DFT results

monoclinic HfZrTiGeO8 (#3) / DFT (PBE) (remark: doubtful: it includes the strain energy of another functional's geometry) / energy of mixing from HfZrTi2O8 and HfZrGe2O8 in the P2 structure -4.113 meV/atom